DFT results

| Crystal | Case | Theory | Distance from the Er atom to its nearest neighbour, C (charge +1) [Å] | Displacement of the Er atom from the lattice site (charge +1) [Å] | Distance from the Er atom to its nearest neighbour, C (charge 0) [Å] | Displacement of the Er atom from the lattice site (charge 0) [Å] |
|---|---|---|---|---|---|---|
| 3C-carborundum | substitutional Er on the Si site | DFT-r2SCAN | 2.19 | 0.15 | 2.18 | 0.16 |